DFT results

AlYSc2Si4O14 in No. 5 | DFT-PBE (remark: doubtful: the cell and its end members may not have kept one structure) | mixing energy relative to ScYSi2O7 and ScAlSi2O7 in the C2 structure: 24.11 meV/atom